Crystal	Space group	Functional	Result
rhombohedral Co2HfO6Sn	No. 146	r²SCAN+U+rVV10	heat of formation -2.2 eV/atom
rhombohedral Cl6Fr4Mn	No. 167	r²SCAN+U	calculated lowest direct bandgap 3.96 eV